First-principles data

## MoOF4(ads) → MoF4(ads) + O(ads) on Mo(110) at an O precoverage of 8.0 nm⁻², 1.12 nm² cell
rev-vdW-DF2 results
remark: the layer rearranges into a higher form than its reference, and a lower one may exist
Mo-O bond length in the transition state (breaking bond): 2.48 angstrom
imaginary frequency of the transition state (magnitude, rigid slab): 61 1/cm
net Bader charge of the adsorbate at the transition state: -2.01 e
ΔZPE‡ (forward): -0.01 eV

## the gas-phase dissociative ionization e⁻ + Hdmae → (CH3)2NCH2CH2⁺ (rearranged) + OH + 2 e⁻, parent molecule: 2-dimethylaminoethanol
CCSD(T)//ωB97X-D3(BJ) results
minimum energy thermochemically required for the reaction at 0 K: 8.75 eV

## beta-Si3N4, (Ge_Si + v_N) complex, on the N site with 3 Si neighbours at a mean 1.74 Å, net spin 1 μB at charge -2 and 0 μB at charge -3, in a metastable form at charge -2
HSE06 results
remark: it has rearranged away from the named sites
generalized coordinate change ΔQ, charge states -2/-3: 2.59 amu^½ Å
largest single-atom relaxation between charge states -2 and -3: 0.26 angstrom

## gas-phase reaction Hf(CH3O)3Cp + Si(OH)2(OSiH3)2 → Hf(OSi(OH)(OSiH3)2)(CH3O)2Cp + CH3OH, second reactant: a molecular model of a geminal silanol; surface modeled: silica
transition-state theory with Eckart tunneling on ωB97M-V//ωB97X-D3(BJ) results
remark: not checked against measurements; overstated, as the saddle lies below the reactants
log10 of the bimolecular rate constant in cm³/(molecule·s) at 100 °C (high-pressure limit): -12.2
log10 of the bimolecular rate constant in cm³/(molecule·s) at 200 °C (high-pressure limit): -13.6
log10 of the bimolecular rate constant in cm³/(molecule·s) at 300 °C (high-pressure limit): -14.4
log10 of the bimolecular rate constant in cm³/(molecule·s) at 400 °C (high-pressure limit): -14.9

## Lu_Al at the 180° (11-20) domain wall in wurtzite AlN, the armchair inversion boundary, charge 0, one defect per 107 Å² of wall
HSE06 on r²SCAN+rVV10 geometries results
remark: not checked against measurements
E_bind (defect–wall, positive when attractive): 0.025 eV
abs(E_domain 1 − E_domain 2) of the defect: 0.000 eV

## clean Si0.5Ge0.5(001)-(2×1), reaction SiH3CH3(g) → SiH2CH3* + H* (dissociative adsorption) at the two atoms of one dimer (bare Si and bare Si), 2.46 nm² cell
r²SCAN+rVV10 results
remark: one random arrangement of the alloy
d_Si-Si (new bond, final state): 2.34 angstrom
product-state bond length of the newly formed H–Si bond: 1.49 angstrom

## pair of bare W(110) and, as its reference, amorphous SiO2 with 4.1 OH/nm², initial uptake of tetraisopropoxohafnium after the inhibitor acetylacetone (enol) (100 Pa; a full layer wherever it stays), precursor at 10 Pa
transition-state theory on rev-vdW-DF2//r²SCAN+rVV10 (no better than guessing on published processes) results
remark: this method missed its lab check on sticking probabilities; first steps on ideal surfaces, not a film's selectivity; one patch of a glass that a learned potential made; the slab has a lower form; this approach missed its lab check on selectivity; uptake on W(110) may be too high
decadic logarithm of the uptake rate ratio r(W(110))/r(SiO2) at 150 °C: -26.9
decadic logarithm of the uptake rate ratio r(W(110))/r(SiO2) at 250 °C: -23.8
decadic logarithm of the uptake rate ratio r(W(110))/r(SiO2) at 350 °C: -21.4

## amorphous multicomponent oxide with In, Ga and Zn cations in a mole ratio of 2:1:1, O atom (bonded to 1 In and 2 Ga; 3.23 Å from the defect) at interstitial H (charge -1; as H on metal; nearest metals Ga at 1.7 Å, Ga at 1.7 Å, Ga at 2.8 Å, Ga at 3.1 Å and Zn at 3.3 Å)
r²SCAN results
remark: not checked against measurements; a learned potential made the glass; usually not the lowest form at this charge; without the cell's charged background, about 0.2 eV higher per unit of positive charge; with the core hole its sign may differ
initial-state O 1s core-level binding energy shift relative to the O average in the defect-free film: -0.27 eV
O 1s binding energy shift in the initial-state approximation, relative to the same atom without the defect: -0.07 eV

## gaseous AsH2(OtBu)⁺, doublet, cation of: (tert-butoxy)arsine
ωB97X-D3(BJ) results
remark: the ion is at best metastable
As(center)–H(ligand) distance: 1.504 angstrom
distance between As and O: 1.700 angstrom
angle subtended at As by two H atoms: 108 °
smallest angle between As–H and As–O bonds at the same As atom: 101 °
largest ∠H–As–O: 110 °

## O vacancy holding one H in amorphous Ga-Zn oxide (Ga:Zn = 1:5)
HSE06 results
remark: a learned potential made the glass; not checked against measurements
SD over sites of the lowest one-hop barrier from H on a metal to a hydroxyl, charge state +1: 0.25 eV
std. dev. of the lowest single-hop energy barrier over sites, H migration among metal sites, charge state +1: 0.62 eV

## Al adatom on Al/Y-terminated D019 Al3Y(0001), ideal cut
GGA-PBEsol results
remark: the same calculation in r2SCAN missed its lab check on pure metals' adatoms; this ideal face wouldn't be stable in equilibrium
barrier height for migration: 0.68 eV

## (101) surface of α-cristobalite SiO2 with 4.9 fluorine atoms per square nanometer, etch step (*O)3SiF + CF4(g) → (*O)2SiF2 + *OCF3 (CF4 breaking the Si-O back bond), 1.63 nm² cell
r²SCAN+rVV10 results
r(Si–F) (newly formed bond, product): 1.56 angstrom
r(O–C) (newly formed bond, product): 1.36 angstrom

## Si(001)-2×1 surface without adsorbates, band of the antisymmetric Si-H stretch of SiH2 bonded to two Ge (one mode per cell) at the reacting site after the step SiH2(g) → SiH2* (at the two atoms of one dimer (bare Ge and bare Ge)), 2.4 nm² cell
GGA-PBEsol results
remark: the product may have lower forms
ω_harm: 2159 1/cm

## gaseous GaCl3(thf)⁻, doublet, in loosely held pieces, anion of: trichloro(tetrahydrofuran)gallium
ωB97X-D3(BJ) results
closest Ga-Cl distance: 2.250 angstrom
distance between Ga and O: 5.519 angstrom

## AlN, layered hexagonal, buckling suppressed by constraint, Sc dopant on 25% of cation sites, clamped to the wurtzite phase's (0001) plane at +1% biaxial strain, one quasi-random Al36Sc12N48 cell
r²SCAN+rVV10 results
cell volume normalized per cation site: 20.23 Å3
c/a axial ratio: 1.358
average biaxial film stress σ_f (compressive negative): -21.6 GPa

## polar dissociation of an isolated IrFCl3 molecule to IrFCl2⁺ and Cl⁻ by electron impact
CCSD(T)//ωB97X-D3(BJ) results
remark: not checked against measurements; a ground state's spin is unsure
minimum energy thermochemically required for the reaction at 0 K: 8.63 eV